First-principles data

HSE06 run on zincblende gallium(III) arsenide in No. 216, substitutional fluorine on the arsenic site, net spin 1 μB at charge +1 and 0 μB at charge 0 (remark: one charge is never the lowest (negative U); it has rearranged away from the named sites; one vibration describes it poorly; from an extrapolated curve; such barriers missed their lab check, and real ones can be far lower) finished: non-radiative electron-capture barrier by Marcus theory, starting from charge state +1 = 0.02 eV, hole capture barrier from Marcus theory (initial charge state 0) = 0.08 eV